| crystal | case | functional | remark | result |
|---|---|---|---|---|
| Si(111) fully capped with H on top Si sites, 7.8 nm⁻² of which have been exchanged for F | one impact of a neutral 50 eV Ar atom, normal incidence, impact parameter 1.72 Å to F (1.6 Å above the top) and 1.72 Å to Si (at the top), slab at 0 K, depths below the host's highest atom, negative above it | r²SCAN molecular dynamics | one trajectory, not a mean | projectile's kinetic energy 27.7 fs into the simulation 18.47 eV; projectile's kinetic energy 28.7 fs into the simulation 12.83 eV; projectile's kinetic energy 115.2 fs into the simulation 0.81 eV; projectile's kinetic energy 212.3 fs into the simulation 0.07 eV; projectile's kinetic energy 338.3 fs into the simulation 0.06 eV; projectile's kinetic energy 506.3 fs into the simulation 0.12 eV |
| fluorinated m-HfO2(-111) slab with F coverage of 18.3 nm⁻² | one impact of a neutral 25 eV Ar atom, incident at 55° from the normal, on a line that passes 1.85 Å from F 1.2 Å above the top and 0.91 Å from F 0.9 Å above the top, slab at 0 K, at the moment of the greatest force on the projectile | r²SCAN molecular dynamics | the total energy wasn't well conserved; one trajectory, not a mean | projectile's kinetic energy 7.55 eV |
| β-Si3N4(0001) with 6.0 F and 6.0 NH per nm² | one impact of a neutral 50 eV Ar atom, incident along the normal, aimed at a point 0.1 Å from the highest Si atom, on a line that passes 0.93 Å from F 1.1 Å above the top and 0.10 Å from Si 0.1 Å below the top, slab at 0 K, depths below the host's highest atom, negative above it | r²SCAN molecular dynamics | one trajectory, not a mean | projectile's kinetic energy 26.1 fs into the simulation 9.23 eV; projectile's kinetic energy 39.7 fs into the simulation 3.09 eV; projectile's kinetic energy 58.6 fs into the simulation 2.05 eV; projectile's kinetic energy 76.5 fs into the simulation 2.58 eV; projectile's kinetic energy 93.5 fs into the simulation 2.90 eV; projectile's kinetic energy 110.2 fs into the simulation 2.99 eV |
| a-SiO2 with 1.4 free OH/nm² | one impact of a neutral 5 eV Cl atom, normal impact, in-plane distance from the aim point 0.34 Å for O (depth 0.6 Å) and 1.46 Å for Si (depth 1.2 Å), sample at 0 K, depths referenced to the topmost host atom, negative outward | r²SCAN molecular dynamics | the total energy wasn't well conserved; one trajectory, not a mean; a learned potential made the glass | projectile's kinetic energy 112.1 fs into the simulation 0.32 eV; projectile's kinetic energy 152.6 fs into the simulation 0.26 eV; projectile's kinetic energy 193.1 fs into the simulation 0.18 eV; projectile's kinetic energy 233.6 fs into the simulation 0.13 eV |